crystal	symmetry	case	method	remark	result	lab value
ordered MgSe0.75S0.25	R3m	-	strained cells' stresses (r2SCAN)	-	longitudinal modulus M passed to AMSET 76 GPa	-
(10-14)-oriented zeta-phase Ta4C3 surface	-	-	DFT-r2SCAN	-	specific surface energy 2.74 J m⁻²	-
NdMoO4	C2/c	-	DFT-HSE06	-	mass density 6.42 g cm⁻³; energy above the lowest-energy combination of other phases 0 meV per atom	-
ordered Sr0.25Ca0.75Si	Pmm2	-	DFT-r2SCAN	-	K_0 53 GPa	-
(1 1 1)-oriented Zr2Ga3 surface	Fdd2	-	r2SCAN+rVV10	-	specific surface energy 2.00 J m⁻²	-
RuAsP	P2/m	-	r2SCAN+rVV10	-	magnetization M 0.00 μB per atom	-
Zn3Sn2O7	Cmc21	-	ensemble Monte Carlo (on r2SCAN's valleys corrected by HSE06)	-	peak electron drift velocity 2.45 10⁷ cm/s; applied field needed to bring electrons to 90% of their highest drift velocity 270 kV/cm; longitudinal electron mobility (∥ E, Monte Carlo) 120 cm² V⁻¹ s⁻¹; mean electron energy ⟨E⟩ (F = 300 kV/cm) 0.530 eV; mean electron velocity over the first 50 nm of travel (E = 300 kV/cm) 2.18 10⁷ cm/s; electron v_d (300 kV/cm) 2.37 10⁷ cm/s	-
MgZn2S3	Cmc21	temperature: 300	Boltzmann equation in the hybrid HSE06	-	average κ_L at 300 K (HSE06, BTE) 15.47 W/(m K); HSE06 Boltzmann-transport lattice thermal conductivity κ_l along the poorest-conducting direction at 300 K 14.43 W/(m K); ratio of largest to smallest principal lattice thermal conductivity at 300 K from the phonon Boltzmann equation at the HSE06 level 1.15; average phonon linewidth as a percentage of frequency at 300 K from a BTE calculation at the HSE06 level 1.28 %; relative weight of the Wigner coherence term in κ_lat at 300 K (BTE with the HSE06 hybrid functional) 0.93 %	-
ordered K1.5Na0.5CrO4	C2/c	-	DFT-r2SCAN	-	K_0 35 GPa	-
Sc8RuAg2	C2/m	-	DFT-r2SCAN	-	resistivity–mean free path product 91.1 10⁻¹⁶ Ω m²; ρλ figure of merit along the optimum axis 74.4 10⁻¹⁶ Ω m²; highest ρλ among the transport axes 128.8 10⁻¹⁶ Ω m²; majority-minus-minority spin polarisation of the current 0.00 %	-
CuVF6	P-1	-	DFT-r2SCAN	-	largest local moment 0.75 μB; J_s 0.00 T	-
Mg3SeS2	P-3m1	-	DFT-HSE06	-	calculated minimum vertical gap between the valence and conduction bands 3.87 eV; mass density 3.24 g cm⁻³; energy above the lowest-energy combination of other phases 17 meV per atom	-
HfSnO4	Cmmm	-	r2SCAN+rVV10	-	electron density-of-states effective mass 0.37 m₀; valence-band DOS effective mass 1.76 m₀; minimum interband spacing to the next-higher band over near-edge electron states 1.92 eV; smallest principal value of the conduction-band effective mass tensor 0.34 m₀; electron effective mass in the heaviest direction 0.43 m₀; splitting between the spin-up and spin-down conduction band minima 0.00 eV	-
YRuGa3	Pm-3m	-	DFT-r2SCAN	-	frequency of the highest optical mode at q = 0 neglecting LO–TO splitting 251 cm-1; lowest optical phonon frequency 71 cm-1; vibrational frequency of yttrium moving in phase with its own copies 157.7 cm-1	-
Zr4SiC3	P63/mmc	-	DFT-r2SCAN	-	ρ_ph(300 K) along the best-conducting direction (r2SCAN, SOC-corrected where applicable) 28.11 μΩ·cm	-
(0 0 1)-oriented Ba4BiAsO surface	I4mm	-	r2SCAN+rVV10	-	specific surface energy 0.50 J m⁻²	-
Mg6HgMnO8	P4/mmm	double counting: following, kelvin: 600	PBEsol+DMFT at 600 K, paramagnetic	-	gap in the paramagnetic DMFT spectral function 1.0 eV; largest long-lived local moment along one axis in paramagnetic DMFT 4.80 μB; max. local √⟨m_z²⟩ (DMFT) 4.82 μB	-
Ag2CdSiTe3S	Cm	-	DFT-HSE06	-	calculated minimum vertical gap between the valence and conduction bands 1.27 eV	-
Na2BaGeTe4	I-42m	-	DFT-HSE06	-	ion-clamped dielectric constant 6.51; min ω_opt(Γ) 38 cm-1; ω_max(Γ) with LO–TO splitting 234 cm-1	-
Li2Zr12O25	P1	-	HSE06, of the electrons alone, at long wavelengths	-	optical birefringence 0.163; refractive index n 1.849	-
(0 1 1)-oriented Ba3Cu4As4 surface	C2/m	-	DFT-r2SCAN	-	specific surface energy 0.66 J m⁻²	-
Li3MoN3	Cmc21	-	DFT-HSE06	-	enthalpy of formation -0.63 eV atom⁻¹	-
(0 4 1)-oriented Zr2Be2Tl surface	Cmmm	-	DFT-r2SCAN	-	work function Φ 4.10 eV	-
(1 0 0)-oriented NaSb surface	P21/c	-	DFT-r2SCAN	-	E_vac − E_VBM 3.56 eV	-
(3 3 2)-oriented Hf4NiAs surface	I422	nonmagnetic calculation	DFT-r2SCAN	-	work function Φ 3.99 eV	-
Sc3GeAs2	Immm	-	DFT-r2SCAN	-	magnetization M 0.00 μB per atom	-
YZrPt6	P4/mmm	-	DFT-r2SCAN	-	mass density 16.78 g cm⁻³; energy above the lowest-energy combination of other phases -5 meV per atom; cohesive energy 6.58 eV atom⁻¹; N(E_F) 0.40 per eV per atom	-
anatase-type zirconium dioxide	I41/amd	-	G0W0 with spin-orbit coupling	-	calculated bandgap 6.19 eV	ZrO2 (phase not stated): band gap 5.8 eV (indirect)
BaCu2SnSe4	Ama2	(011) surface	DFT-r2SCAN	may be polar	specific surface energy 0.41 J m⁻²	-
LiVO3	R3c	-	a learned potential, harmonic, on a structure that the potential relaxed and DFT didn't	-	wavenumber of the lowest-lying q = 0 optical phonon computed with an ML potential (negative for an unstable mode) 173 cm-1; highest Γ-point phonon frequency without LO-TO splitting (machine-learning potential) 909 cm-1; lowest cell-doubling zone-boundary phonon frequency (MLIP, imaginary modes shown as negative) 125 cm-1; largest imaginary phonon frequency from a machine-learning potential (given as negative, 0 if none) 0 cm-1; highest phonon wavenumber calculated with a machine-learning force field 940 cm-1; MLIP-predicted mean phonon wavenumber 415 cm-1	-
SrV10O15	Cmce	-	r2SCAN+U	the magnetic order is undecided	magnetization M 0.00 μB per atom	-
Fe3Co4Ge	Im-3m	-	DFT-r2SCAN	-	mass density 8.54 g cm⁻³; energy above the lowest-energy combination of other phases 16 meV per atom; cohesive energy 4.78 eV atom⁻¹; N(E_F) 0.27 per eV per atom	-